When one impact of a neutral 25 eV Ne atom on surface obtained by adding 13.5 F atoms per nm² to pristine Si(100) with tilted dimers in p(2×2) order (normal incidence (θ = 0°), target point 0.1 Å from the highest Si atom, passing 1.30 Å from F 0.8 Å above the top and 1.50 Å from F 0.6 Å above the top, slab held at 0 K, depth below the uppermost host atom (negative values above it)) is calculated with r2SCAN molecular dynamics (remark: one trajectory, not a mean), the kinetic energy of the projectile (at 0.8 fs) is 25.00 eV, the kinetic energy of the projectile (at 5 fs) is 24.80 eV, the kinetic energy of the projectile (at 9.3 fs) is 22.64 eV, the kinetic energy of the projectile (at 14.1 fs) is 12.96 eV, the kinetic energy of the projectile (at 17.6 fs) is 2.91 eV and the kinetic energy of the projectile (at 24.9 fs) is 4.17 eV.